- MoSi3C4 [P3m1]: DFT-r2SCAN lattice parameter along the a axis 3.098 Å, length of lattice vector c 10.59 Å, density 4.304 g/cc, ⟨dNN⟩ 1.904 Å, shortest bond length from C to its first coordination sphere 1.884 Å, largest C–ligand distance in the first coordination shell 2.124 Å
- β-tridymite SiO2 [P63/mmc], +2.4% biaxial strain in the (0001) plane: AM05 calculated electronic band gap 5.69 eV; vs experimental value: unstrained SiO2 (phase not stated): band gap 9.0 eV (300 K)